Calculated properties

Formula & Space group & Case & Method & Remark & Substitution energy [eV] \\
\hline
MgMo3S4 & P-1 & point defect Ca_Mg, 1/4 substitution & r2SCAN-L & doubtful: it includes the strain energy of another functional's geometry & -1.31 \\
Cd2SnS2Se & P3m1 & As substituting for Se, 1 in 4 & WC & doubtful: it includes the strain energy of another functional's geometry & 0.99 \\
Sn3PtS5Te3 & Cm & Bi substituting for Sn (site 1 of 3), 1 in 6 & rVV10 & - & 0.56 \\
ZnAl2O4 spinel & Fd-3m & As substituting for Zn, 1 in 4 & PBEsol & - & 4.69 \\
Zr3Au2Al & Fd-3m & point defect Li_Au, 1/8 substitution & PBEsol & doubtful & 1.29 \\
V8Rh & I4/mmm & point defect Hf_V (next to 8 V), 1/24 substitution & r2SCAN & - & 0.98 \\
ordered HgS0.5Te0.5 & I-42d & point defect I_S, 1/8 substitution & LDA & doubtful: it includes the strain energy of another functional's geometry & 0.11 \\
chalcopyrite CuGaTe2 & - & point defect Bi_Ga, 1/8 substitution & r2SCAN & - & 1.60 \\
InGaAl2O6 & R3m & Zn substituting for In, 1 in 4 & HSE06 & doubtful: it includes the strain energy of another functional's geometry & 2.73 \\
ordered HfS0.75SeTe0.25 & P3m1 & point defect Zr_Hf (site 2 of 4), 1/12 substitution & HSE06+D3(BJ) & - & 0.01 \\
SbGaSe2Te & - & point defect As_Se (2-fold site) in a sheet, 1/8 substitution & PET-OMAD-S (machine-learned potential) & doubtful: the cells may differ in a second way, such as a distortion that only some of them made, so their differences needn't come from the stated change & 1.06 \\
In4Ga3Sb7 & R3 & point defect Se_Sb (site 2 of 3), 1/14 substitution & r2SCAN+rVV10+SOC & doubtful: it includes the strain energy of another functional's geometry & -0.24 \\
Hf3Ta4NbC8 & P2/m & point defect P_C (next to 3 Hf, 1 Nb and 2 Ta), 1/16 substitution & HSE06 & doubtful: it includes the strain energy of another functional's geometry & 1.74 \\
ZrSnS4 & - & point defect Bi_Sn in a sheet, 1/6 substitution & PET-OMat-S (machine-learned potential) & - & 0.73 \\
Ti4AuZnC2 & P-6m2 & point defect B_C, 1/8 substitution & r2SCAN+SOC & doubtful: it includes the strain energy of another functional's geometry & 1.50 \\
W7Mo5 & Cmmm & point defect Re_W (site 2 of 3), 1/14 substitution & PBEsol & - & 0.15 \\